| formula | space group | system | method | result |
|---|---|---|---|---|
| HfSi2CGe2 | Imm2 | - | PBE | E_form 0.12 eV/atom |
| Al7GaN4P4 | Pm | +4.5% shear strain between [010] and [001] | PBE | calculated electronic band gap 0.00 eV |